First-principles data

Crystal, Symmetry, Case, Functional, Remark, Result, measured
Fe1 O4 Ru1, I4_1md, -, r²SCAN+U, -, mean force-constant self-term for Fe 209 N/m; mean force-constant self-term for Ru 491 N/m; mean force-constant self-term for O 218 N/m, -
La2Hf2O7, Cmc21, -, r2SCAN meta-GGA, -, peak center of the strongest Raman line 356 1/cm; Raman peak area percent (strongest line) 14; scattering efficiency of the strongest Raman-active phonon 69 ×10⁻⁹ per cm per sr; Raman scattering efficiency dS/dΩ summed over all modes 490 ×10⁻⁹ per cm per sr; average high-frequency dielectric constant ε∞ 4.30, -
huntite CaMg3(CO3)4, -, -, r2SCAN meta-GGA, -, no 1.679; n (E ∥ c) 1.511, "refractive index = 1.622 (huntite, at 589 nm, in the basal plane), refractive index = 1.615 (huntite, at 589 nm, along c)"
AgGa5S8, P-42m, -, r2SCAN meta-GGA, -, Ag RMS displacement per axis at 0 K 0.053 Å; Ga RMS displacement per axis at 0 K 0.044 Å; S RMS displacement per axis at 0 K 0.052 Å, -
K5CuPoO2, P4/mmm, at 300 K, r²SCAN+rVV10, -, force from third-order IFCs as % of that from second-order IFCs at classical thermal displacements 26; percentage contribution of four-phonon processes to the scattering of heat-carrying phonons 15; wave-like tunneling share of κL in percent 9, -
defect chalcopyrite ZnGa2S4, I-4, hole-type charge carriers, HSE06 + SOC, -, maximum PF/τ at 300 K 22 ×10¹⁰ W/(m K² s); maximum PF/τ at 600 K 58 ×10¹⁰ W/(m K² s); maximum PF/τ at 900 K 83 ×10¹⁰ W/(m K² s), -
Al1 Mg1 O4 Sc1, R3m, -, r2SCAN meta-GGA, signs depend on the cell's orientation, purely electronic Pockels coefficient r22 0.29 pm/V; purely electronic Pockels coefficient r33 0.27 pm/V; purely electronic Pockels coefficient r13 0.06 pm/V; purely electronic Pockels coefficient r51 0.07 pm/V, -
NaDySe2, R-3m, -, r²SCAN+rVV10, -, upper limit of the phonon spectrum 225 1/cm; highest long-wavelength LO phonon frequency ωLO 225 1/cm; phonon band center 132 1/cm; Debye characteristic temperature from the first moment of the phonon spectrum 254 K; widest gap in the phonon density of states 0 1/cm; ZPVE 24.6 meV/atom, -